Relaxed structures from a DFT study of interstitial Li at the As core of the 90° Shockley partial in GaAs (F-43m)

They can include metastable forms and reference structures, such as a clean host or a free molecule. Learned potentials proposed many of the starting structures, and made any amorphous part.

The defect in the dipole's cell (As288Ga288Li, charge -3), relaxed in r2SCAN:
577
Lattice="19.6274 -19.6999 0.0151 21.968 19.6999 -0.0305 0 0 16.0337" pbc="T T T"
As 20.429 -16.828 0.029
Ga 22.715 -15.996 0.026
As 15.666 -13.55 0.024
As 22.618 -13.539 0.019
Ga 17.984 -12.722 0.025
Ga 24.897 -12.675 0.01
As 10.973 -10.275 0.027
As 17.958 -10.259 0.019
As 24.867 -10.236 0.007
Ga 13.303 -9.431 0.007
Ga 20.277 -9.439 0.016
As 20.31 -6.981 0.016
As 27.18 -6.996 0.002
Ga 22.627 -6.153 0.011
Ga 29.482 -6.205 0.012
Ga 8.594 -6.117 0.025
Ga 15.692 -6.145 0.01
As 29.508 -3.779 0.002
As 36.214 -3.754 0.015
As 8.504 -3.659 0.028
As 15.818 -3.687 0.006
As 22.736 -3.699 0.015
Ga 3.816 -2.865 0.026
Ga 18.177 -2.872 0.012
Ga 25.054 -2.866 0.005
As 18.511 -0.427 0.012
As 25.338 -0.42 0.005
As 38.214 -0.434 0.021
Ga 1.138 0.414 0.044
Ga 20.832 0.419 0.004
As 28.127 2.817 -0.002
As 35.42 2.788 0.016
As 7.629 2.886 -0.006
As 21.134 2.868 0.005
As 14.355 3.008 -0.002
Ga 30.547 3.565 0.036
Ga 23.473 3.697 0.006
Ga 37.72 3.683 0.006
Ga 16.638 3.756 0.006
As 30.586 6.072 0.011
As 16.708 6.19 0.004
As 23.58 6.156 0.004
Ga 32.927 6.921 0.006
Ga 19.002 6.998 0
Ga 25.913 6.969 0.009
As 19.021 9.444 -0.001
As 25.946 9.433 0.002
Ga 14.429 10.229 0.007
Ga 21.32 10.267 -0.003
Ga 28.271 10.258 0.011
As 14.401 12.659 0.026
As 21.283 12.719 -0.006
As 28.246 12.724 -0.001
Ga 16.675 13.51 -0.001
Ga 23.584 13.543 -0.006
As 23.483 15.997 -0.01
Ga 18.841 16.81 -0.001
Ga 31.794 -2.994 0.078
As 3.476 -0.413 0.096
Ga 35.864 0.319 0.082
Ga 7.914 0.404 0.068
Ga 13.876 0.627 0.281
As 32.314 -0.668 0.401
Ga 11.636 0.62 1.316
As 12.233 -3.569 1.863
As 10.964 2.942 1.905
As 16.974 -16.829 2.031
Ga 19.271 -15.993 2.032
As 19.165 -13.537 2.025
As 26.045 -13.497 1.997
Ga 14.456 -12.762 2.029
Ga 21.468 -12.715 2.022
As 14.458 -10.273 2.019
As 21.433 -10.26 2.018
As 28.306 -10.243 1.991
Ga 30.617 -9.479 2
Ga 9.813 -9.4 2.032
Ga 16.79 -9.44 2.026
Ga 23.734 -9.427 2.015
As 30.609 -7.059 2.001
As 16.829 -6.969 2.03
As 23.76 -6.977 2.014
As 9.825 -6.903 2.023
Ga 19.165 -6.155 2.023
Ga 26.067 -6.16 2.005
Ga 12.172 -6.054 1.952
As 5.031 -3.668 2.038
As 19.286 -3.696 2.031
As 26.155 -3.71 2.006
Ga 21.623 -2.861 2.02
Ga 28.465 -2.901 2.003
Ga 35.115 -2.878 2.027
Ga 14.674 -2.809 1.99
As 34.672 -0.488 2.034
As 21.905 -0.41 2.03
As 28.693 -0.447 1.964
Ga 17.483 0.411 2.042
Ga 24.247 0.425 2.008
Ga 39.324 0.415 2.008
As 4.238 2.875 2.014
As 17.71 2.868 2.01
As 24.615 2.87 2.012
Ga 34.156 3.522 2.022
Ga 20.015 3.699 2.013
Ga 26.999 3.663 2.016
Ga 6.49 3.762 1.972
Ga 13.207 3.832 1.975
As 34.095 6.044 2.006
As 27.078 6.137 2.011
As 20.124 6.156 2.005
As 13.267 6.251 2.002
Ga 29.434 6.926 2.024
Ga 8.702 7.028 1.952
Ga 15.573 6.997 2.006
Ga 22.435 6.985 2.007
As 15.58 9.429 2.008
As 22.471 9.444 2.003
As 29.459 9.422 2.01
Ga 17.87 10.254 2.004
Ga 24.786 10.271 2.005
As 17.834 12.696 1.999
As 24.763 12.732 2.002
Ga 20.118 13.529 1.999
Ga 27.079 13.571 2.006
As 20.018 15.975 1.992
Ga 22.294 16.814 1.994
As 22.009 19.272 2.005
Ga 32.897 -6.25 2.064
As 32.879 -3.836 2.099
Ga 7.348 -2.789 2.075
As 15.194 -0.398 2.069
Ga 4.666 0.428 2.083
As 31.702 2.725 2.058
As 7.048 -0.333 2.216
Ga 31.039 0.309 2.201
As 11.745 -0.358 3.642
Ga 11.185 -2.748 3.922
Ga 35.945 0.37 3.899
Ga 9.854 3.814 3.936
As 9.845 6.245 3.948
As 20.438 -16.825 4.037
Ga 22.726 -15.993 4.036
As 15.682 -13.542 4.028
As 22.617 -13.541 4.026
Ga 17.996 -12.717 4.028
Ga 24.907 -12.712 4.017
As 10.975 -10.269 4.03
As 17.968 -10.257 4.025
As 24.865 -10.266 4.016
Ga 27.161 -9.458 4.001
Ga 13.297 -9.395 4.013
Ga 20.285 -9.437 4.022
As 20.321 -6.981 4.021
As 27.16 -7.028 4.007
As 13.315 -6.903 3.993
Ga 29.468 -6.29 4
Ga 15.67 -6.112 4.032
Ga 22.635 -6.148 4.017
Ga 8.671 -6.004 4.033
As 29.471 -3.882 3.991
As 36.253 -3.754 4.009
As 22.75 -3.696 4.017
As 15.762 -3.644 4.043
As 8.699 -3.495 4.042
Ga 3.791 -2.875 4.032
Ga 18.143 -2.851 4.032
Ga 25.069 -2.87 4.011
As 3.469 -0.418 4.037
As 25.335 -0.42 4.016
As 38.279 -0.431 4.024
Ga 1.152 0.42 4.025
Ga 27.668 0.364 3.993
As 28.143 2.812 4.03
As 35.448 2.822 4.016
As 14.277 2.876 3.964
As 21.138 2.872 4.018
As 7.572 3.005 4.003
Ga 16.576 3.686 4.006
Ga 23.475 3.705 4.013
Ga 37.748 3.695 4.001
As 16.679 6.139 4.006
As 30.595 6.074 4.045
As 23.589 6.168 4.01
Ga 32.935 6.93 4.005
Ga 12.136 7.035 4.006
Ga 18.979 6.967 4.008
Ga 25.922 6.99 4.007
As 19.01 9.418 4.004
As 12.13 9.458 4.006
As 25.966 9.46 4.006
Ga 14.441 10.217 4.018
Ga 21.309 10.253 4.008
Ga 28.299 10.299 4.004
As 14.427 12.64 4.029
As 21.276 12.706 4.004
As 28.305 12.785 4.003
Ga 16.695 13.508 4.008
Ga 23.575 13.533 4.005
As 23.467 15.986 4.002
Ga 18.879 16.813 4.003
Ga 31.72 -3.037 4.097
As 18.48 -0.406 4.097
Ga 14.041 0.401 4.056
Ga 20.82 0.422 4.055
Ga 30.58 3.568 4.064
Ga 8.076 0.618 4.303
As 31.271 -0.639 4.495
Ga 10.311 0.61 5.341
As 28.948 -0.574 5.84
As 34.914 -0.458 5.91
As 10.938 2.934 5.917
As 16.972 -16.826 6.044
Ga 19.273 -15.996 6.045
As 19.164 -13.537 6.037
As 26.043 -13.494 6.035
Ga 14.502 -12.71 6.028
Ga 21.468 -12.717 6.033
As 21.431 -10.261 6.029
As 14.48 -10.238 6.016
As 28.31 -10.245 6.005
Ga 30.612 -9.456 6.026
Ga 9.814 -9.398 6.032
Ga 16.809 -9.426 6.026
Ga 23.733 -9.43 6.018
As 16.846 -6.965 6.021
As 23.758 -6.981 6.021
As 30.607 -7.032 6.025
As 9.823 -6.904 6.036
Ga 32.912 -6.269 6.042
Ga 19.18 -6.152 6.025
Ga 26.067 -6.176 6.014
Ga 12.168 -6.054 6.016
As 5.005 -3.698 6.028
As 19.303 -3.697 6.021
As 26.145 -3.733 6.017
As 12.219 -3.565 6.015
Ga 28.449 -2.956 5.976
Ga 21.641 -2.863 6.023
Ga 35.105 -2.921 5.995
Ga 7.308 -2.81 6.026
As 21.954 -0.415 6.035
Ga 24.277 0.429 6.023
Ga 39.361 0.423 6.02
As 4.232 2.881 6.031
As 17.684 2.866 6.021
As 24.613 2.879 6.018
Ga 13.228 3.727 5.978
Ga 20.004 3.691 6.017
Ga 26.981 3.69 6.001
Ga 34.249 3.674 6.017
Ga 6.494 3.765 6.032
As 34.152 6.145 6.011
As 13.253 6.176 5.995
As 20.117 6.151 6.015
As 27.073 6.157 6.014
Ga 8.707 7.019 5.97
Ga 15.556 6.963 6.01
Ga 22.431 6.978 6.012
Ga 29.421 6.965 6.016
As 15.579 9.399 6.014
As 22.467 9.436 6.012
As 29.453 9.448 6.013
Ga 17.87 10.234 6.009
Ga 24.783 10.257 6.011
As 17.845 12.676 6.002
As 24.754 12.716 6.008
Ga 20.125 13.528 6.011
Ga 27.067 13.548 6.002
As 20.032 15.979 6.009
Ga 22.308 16.823 6.014
As 22.065 19.287 6.029
As 32.885 -3.846 6.063
Ga 14.627 -2.779 6.069
As 6.761 -0.398 6.108
Ga 4.484 0.418 6.076
Ga 17.295 0.423 6.09
As 31.92 2.8 6.07
As 14.905 -0.327 6.211
Ga 32.628 0.4 6.205
As 10.201 -0.383 7.647
Ga 10.811 -2.772 7.924
Ga 27.844 0.392 7.913
Ga 35.932 0.362 7.932
Ga 9.868 3.784 7.936
Ga 22.722 -15.991 8.048
As 15.676 -13.538 8.039
As 22.624 -13.533 8.039
Ga 17.994 -12.714 8.042
Ga 24.904 -12.668 8.028
As 10.977 -10.255 8.041
As 17.965 -10.251 8.036
As 24.877 -10.226 8.025
Ga 13.309 -9.42 8.023
Ga 20.284 -9.433 8.034
Ga 27.181 -9.419 8.009
As 20.319 -6.974 8.034
As 27.201 -6.977 8.019
As 13.348 -6.944 8
Ga 29.509 -6.183 8.029
Ga 8.594 -6.116 8.042
Ga 15.695 -6.14 8.028
Ga 22.638 -6.147 8.029
As 36.239 -3.78 7.995
As 8.503 -3.658 8.046
As 15.819 -3.683 8.023
As 22.756 -3.691 8.029
As 29.555 -3.738 8.012
Ga 18.178 -2.868 8.029
Ga 25.081 -2.859 8.018
As 18.511 -0.423 8.029
As 25.446 -0.417 7.977
As 38.254 -0.434 8.012
Ga 20.833 0.421 8.02
As 28.177 2.843 7.977
As 35.445 2.813 8.017
As 7.627 2.886 8.012
As 21.135 2.871 8.024
As 14.353 3.008 8.016
Ga 30.589 3.613 8.018
Ga 23.474 3.703 8.021
Ga 37.751 3.697 8.023
Ga 16.635 3.758 8.024
As 30.597 6.105 8.008
As 9.838 6.218 7.97
As 16.707 6.191 8.021
As 23.579 6.161 8.021
Ga 32.938 6.95 8.012
Ga 12.134 7.002 7.997
Ga 19.001 6.999 8.02
Ga 25.914 6.967 8.023
As 12.128 9.431 8.005
As 19.022 9.444 8.02
As 25.946 9.433 8.02
Ga 14.437 10.201 8.015
Ga 21.321 10.266 8.017
Ga 28.27 10.262 8.019
As 14.42 12.625 8.024
As 21.287 12.717 8.018
As 28.245 12.727 8.014
Ga 16.693 13.482 7.999
Ga 23.588 13.542 8.017
As 23.489 15.995 8.018
Ga 18.861 16.803 8.007
As 20.437 -16.824 8.055
Ga 31.878 -3.028 8.116
Ga 3.821 -2.866 8.051
As 3.493 -0.413 8.13
Ga 1.164 0.42 8.09
Ga 7.913 0.404 8.089
Ga 13.873 0.627 8.299
As 32.427 -0.634 8.431
Ga 11.635 0.62 9.334
As 34.709 -0.598 9.804
As 12.234 -3.567 9.88
As 10.963 2.941 9.923
As 19.165 -13.535 10.045
As 26.045 -13.495 10.017
Ga 14.462 -12.758 10.043
Ga 21.469 -12.712 10.04
As 14.46 -10.269 10.035
As 21.437 -10.256 10.036
As 28.302 -10.242 10.011
Ga 30.608 -9.475 10.023
Ga 9.816 -9.394 10.049
Ga 16.792 -9.438 10.042
Ga 23.74 -9.42 10.033
As 30.599 -7.051 10.03
As 16.831 -6.967 10.046
As 23.771 -6.97 10.031
As 9.826 -6.899 10.041
Ga 19.168 -6.153 10.039
Ga 12.173 -6.051 9.97
Ga 26.08 -6.149 10.023
As 19.292 -3.693 10.044
As 26.177 -3.698 10.022
Ga 35.098 -3.015 10.007
Ga 21.632 -2.859 10.03
Ga 28.497 -2.899 10.026
Ga 14.674 -2.808 10.007
As 21.935 -0.41 10.025
As 28.737 -0.439 10.014
Ga 24.293 0.423 9.982
Ga 39.289 0.416 10.036
As 4.241 2.876 10.037
As 17.709 2.871 10.027
As 24.632 2.87 10.017
Ga 34.144 3.542 10.012
Ga 27.022 3.643 10.013
Ga 20.014 3.702 10.03
Ga 6.491 3.764 9.992
Ga 13.206 3.831 9.993
As 27.086 6.125 10.021
As 34.096 6.058 10.01
As 13.267 6.249 10.021
As 20.123 6.158 10.025
Ga 29.428 6.949 10.017
Ga 8.701 7.029 9.971
Ga 15.573 6.994 10.026
Ga 22.435 6.986 10.026
As 15.58 9.424 10.029
As 22.472 9.444 10.024
As 29.458 9.437 10.02
Ga 17.868 10.254 10.023
Ga 24.787 10.269 10.023
As 17.83 12.698 10.022
As 24.764 12.73 10.024
Ga 20.115 13.529 10.019
Ga 27.081 13.568 10.026
As 20.011 15.977 10.016
Ga 22.288 16.816 10.016
As 21.984 19.274 10.03
As 16.977 -16.827 10.053
Ga 19.276 -15.991 10.056
Ga 32.909 -6.328 10.059
As 32.875 -3.933 10.117
As 5.033 -3.67 10.061
Ga 7.35 -2.79 10.096
As 15.194 -0.397 10.085
Ga 31.056 0.35 10.123
Ga 4.673 0.428 10.114
Ga 17.482 0.413 10.057
As 31.684 2.779 10.057
As 7.053 -0.334 10.24
As 11.747 -0.358 11.66
Ga 11.186 -2.748 11.941
As 15.661 -13.563 12.045
As 22.619 -13.536 12.045
Ga 17.981 -12.731 12.046
Ga 24.909 -12.703 12.035
As 10.98 -10.266 12.048
As 17.96 -10.268 12.041
As 24.873 -10.254 12.034
Ga 13.3 -9.394 12.032
Ga 20.279 -9.444 12.039
Ga 27.169 -9.434 12.021
As 20.318 -6.987 12.037
As 27.18 -6.997 12.029
As 13.317 -6.902 12.01
Ga 22.633 -6.152 12.033
Ga 29.485 -6.215 12.032
Ga 15.671 -6.112 12.048
As 29.506 -3.787 12.041
As 22.748 -3.7 12.029
Ga 18.146 -2.851 12.045
Ga 25.069 -2.88 12.031
As 32.254 -0.614 11.961
As 25.311 -0.429 12.015
As 38.12 -0.434 11.989
Ga 35.702 0.336 11.956
Ga 1.129 0.417 12.048
As 35.394 2.804 12.009
As 14.279 2.876 11.981
As 21.145 2.871 12.029
As 7.574 3.005 12.02
Ga 16.576 3.688 12.025
Ga 23.485 3.697 12.025
Ga 37.721 3.669 12.015
Ga 9.855 3.814 11.954
As 16.679 6.142 12.028
As 9.845 6.245 11.965
As 23.593 6.161 12.024
Ga 32.953 6.936 12.026
Ga 12.135 7.035 12.022
Ga 18.978 6.971 12.028
Ga 25.928 6.981 12.021
As 19.006 9.423 12.026
As 12.128 9.458 12.023
As 25.969 9.453 12.021
Ga 14.44 10.211 12.04
Ga 21.306 10.255 12.027
Ga 28.3 10.296 12.025
As 21.27 12.709 12.025
As 28.307 12.782 12.022
Ga 16.679 13.51 12.029
Ga 23.571 13.533 12.023
As 23.461 15.987 12.022
Ga 18.846 16.818 12.013
As 20.438 -16.824 12.058
Ga 22.727 -15.99 12.056
Ga 8.672 -6.006 12.053
As 36.221 -3.747 12.051
As 15.764 -3.644 12.058
As 8.701 -3.497 12.061
Ga 31.775 -2.969 12.087
Ga 3.787 -2.875 12.051
As 3.453 -0.419 12.056
As 18.489 -0.407 12.104
Ga 27.642 0.305 12.108
Ga 14.043 0.401 12.073
Ga 20.833 0.42 12.054
As 28.151 2.804 12.053
Ga 30.582 3.695 12.063
As 30.588 6.15 12.055
As 14.419 12.629 12.056
Ga 8.082 0.618 12.324
Li 30.301 0.999 12.729
Ga 10.315 0.612 13.36
As 10.941 2.936 13.934
Ga 14.48 -12.737 14.049
Ga 21.459 -12.722 14.049
As 14.469 -10.257 14.033
As 21.427 -10.265 14.045
As 28.307 -10.244 14.022
Ga 30.607 -9.452 14.038
Ga 16.799 -9.438 14.043
Ga 23.729 -9.43 14.035
As 16.84 -6.975 14.037
As 23.755 -6.981 14.038
As 30.599 -7.028 14.042
Ga 19.174 -6.159 14.04
Ga 26.062 -6.163 14.034
Ga 12.169 -6.056 14.034
As 5.005 -3.7 14.043
As 19.298 -3.703 14.035
As 26.144 -3.722 14.04
As 12.221 -3.567 14.032
Ga 21.636 -2.869 14.036
Ga 28.438 -2.885 14.033
Ga 7.308 -2.81 14.042
As 28.876 -0.512 14.048
As 21.94 -0.42 14.043
Ga 24.259 0.425 14.038
Ga 39.247 0.402 14.016
As 4.234 2.881 14.047
As 17.688 2.865 14.035
As 24.615 2.873 14.033
Ga 34.202 3.605 14.041
Ga 13.23 3.728 13.995
Ga 20.008 3.687 14.03
Ga 26.988 3.683 14.041
Ga 6.495 3.766 14.048
As 20.12 6.148 14.03
As 34.129 6.097 14.033
As 13.255 6.176 14.011
As 27.071 6.151 14.033
Ga 8.706 7.02 13.985
Ga 15.555 6.971 14.032
Ga 22.435 6.974 14.028
As 15.574 9.408 14.043
As 22.468 9.433 14.027
As 29.452 9.447 14.037
Ga 17.863 10.246 14.029
Ga 24.784 10.254 14.026
As 17.827 12.691 14.031
As 24.753 12.713 14.023
Ga 20.11 13.537 14.027
Ga 27.067 13.545 14.02
As 20.006 15.989 14.024
Ga 22.285 16.826 14.025
As 21.988 19.285 14.025
As 16.947 -16.836 14.057
Ga 19.254 -16.005 14.057
As 19.153 -13.546 14.053
As 26.043 -13.494 14.052
Ga 9.816 -9.404 14.055
As 9.825 -6.908 14.054
Ga 32.897 -6.252 14.063
As 32.854 -3.839 14.086
Ga 35.071 -2.903 14.054
Ga 14.629 -2.78 14.085
As 34.809 -0.459 14.067
As 6.761 -0.399 14.122
Ga 4.483 0.417 14.087
Ga 17.303 0.421 14.102
As 31.832 2.77 14.08
Ga 29.413 6.967 14.064
As 14.911 -0.328 14.226
Ga 32.356 0.241 14.225
As 10.202 -0.383 15.664
Ga 10.812 -2.773 15.94
Ga 27.686 0.365 15.941
Ga 27.17 -9.432 16.026
As 13.345 -6.952 16.017
Ga 9.87 3.786 15.952
As 9.839 6.219 15.984
Ga 12.136 7.004 16.01
As 12.13 9.433 16.015
